DFT results

At the DFT (PBEsol) level, a neutral germanium vacancy (VGe) in Ti4AlGeC2 in P-6m2 (supercell size: 32 atoms) shows a density of states within about 0.4 eV of the Fermi level of 0.482 states/eV per atom.
At the DFT (r2SCAN) level, rhodium substituting for iridium (RhIr) in strontium iridium oxide (SrIr2O6) in P-31m (1 in every 6 substituted) (remark: doubtful) shows a density of states within about 0.4 eV of the Fermi level of 0.474 states/eV per atom, a spin polarisation near the Fermi level of -15.63 % and a largest spin moment on one atom of 0.937 μB.
At the hybrid DFT (HSE06) level, Cd substituting for Ag in Pd5Au2Ag in Pbam (1 in 4) shows a density of states within about 0.4 eV of the Fermi level of 0.551 states/eV per atom.
According to DFT (r2SCAN), W substituting for Ti in Zr3Ti2Sb3 in P63/mcm (1 in 8) has a density of states within about 0.4 eV of the Fermi level of 0.827 states/eV per atom.
At the DFT (r2SCAN) level, a neutral niobium-on-tantalum antisite (NbTa) in intermetallic Ta2Nb5 in C2/m (supercell size: 28 atoms) shows a density of states within about 0.4 eV of the Fermi level of 1.302 states/eV per atom.
According to DFT (r2SCAN), a neutral titanium-on-iron antisite (TiFe) (site 2 of 4) in intermetallic Ti3Fe8Pt in P3m1 (supercell size: 36 atoms) (remark: doubtful) has a density of states within about 0.4 eV of the Fermi level of 0.769 states/eV per atom, a spin polarisation near the Fermi level of -33.00 %, a net spin moment of the cell of 43.44 μB and a largest spin moment on one atom of 2.631 μB.
At the optPBE-vdW level, intermetallic Sc4Ni2ZnGa in R-3m shows a density of states within about 0.4 eV of the Fermi level of 0.772 states/eV per atom.
At the mBEEF level, LaZrNbN3 in P21/m shows a density of states within about 0.4 eV of the Fermi level of 0.324 states/eV per atom.
According to AM05, phosphorus substituting for arsenic (PAs) (site 1 of 3) in strontium gold copper arsenide (Sr2AuCu3As4) in P-4m2 (1 in every 16 substituted) has a density of states within about 0.4 eV of the Fermi level of 0.344 states/eV per atom.
According to DFT (PBEsol), lead substituting for chromium (PbCr) in C15 TaCr2 (1 in every 16 substituted) has a density of states within about 0.4 eV of the Fermi level of 0.941 states/eV per atom.
According to HSE12s, aluminum substituting for platinum (AlPt) in CuAu-I-type PtMn (1 in every 16 substituted) (remark: doubtful: the run may have ended in a false, metastable or unconverged electronic or spin state) has a density of states within about 0.4 eV of the Fermi level of 0.238 states/eV per atom and a largest spin moment on one atom of 4.411 μB.
At the N12 level, intermetallic Sr5Pd2In in Fmmm shows a density of states within about 0.4 eV of the Fermi level of 0.609 states/eV per atom.